Computed values

When Ag2Ba3O5Sc2Te2 [I4/mmm] (temperature: 300) is calculated with self-consistent phonons (a learned potential corrected by r2SCAN, on DFT's structure as the potential relaxed it when warm), the lowest static frequency in the superlattice at 300 K by SCPH in a potential corrected to r2SCAN is 26 cm⁻¹, the static frequency of the softest mode that doubles the cell at 300 K by SCPH in a potential corrected to r2SCAN is 26 cm⁻¹, the static frequency of the lowest optical mode at Γ at 300 K by SCPH in a potential corrected to r2SCAN is 44 cm⁻¹, the static frequency of the lowest optical mode at Γ, if it's polar, at 300 K by SCPH in a potential corrected to r2SCAN is 44 cm⁻¹, the anharmonicity σ, with zero-point motion, at 300 K by SCPH in a potential corrected to r2SCAN is 0.26 and the volume at 300 K by SCPH in a potential corrected to r2SCAN is 20.00 Å³ per atom.